- 1,5-cyclooctadiene (cod) adlayer on Ir(100), 1.19 nm² cell, cod: 1,5-cyclooctadiene: rev-vdW-DF2 work function Φ at 0.8 nm⁻² 4.75 eV, q_Bader per adsorbate (average, 0.8 nm⁻²) -0.12 e, work function Φ at 1.7 nm⁻² 4.20 eV, q_Bader per adsorbate (average, 1.7 nm⁻²) -0.23 e, work function Φ at 3.4 nm⁻² 4.44 eV, q_Bader per adsorbate (average, 3.4 nm⁻²) -0.15 e
- atomic P adlayer on Al/Ru-terminated RuAl(110), 1.01 nm² surface supercell: rev-vdW-DF2 work function Φ at 7.9 nm⁻² 5.34 eV, q_Bader per adsorbate (average, 7.9 nm⁻²) -0.32 e, work function Φ at 9.9 nm⁻² 5.47 eV, q_Bader per adsorbate (average, 9.9 nm⁻²) -0.30 e, work function Φ at 11.8 nm⁻² 5.10 eV, q_Bader per adsorbate (average, 11.8 nm⁻²) -0.27 e